Simulation summary

tetragonal Hf4 N4 Nb1 (I4/m), (3 1 0) surface / DFT (r2SCAN) / r²SCAN adsorption energy E_ads of molecularly adsorbed NH3 -0.98 eV
triclinic Cd3 In6 Mg2 (P-1) / DFT (r2SCAN) / formation energy -0.02 eV atom⁻¹
hexagonal Br2 Hg1 N1 O3 Rb1 (P6_3/mmc), (0001) surface / r2SCAN+rVV10 / IE (semilocal DFT) 6.26 eV / electron affinity at the semilocal level 2.90 eV
monoclinic Ga1 Mn5 (C2/m), (2 0 -1) surface / DFT (r2SCAN) / surface energy σ 1.63 J/m^2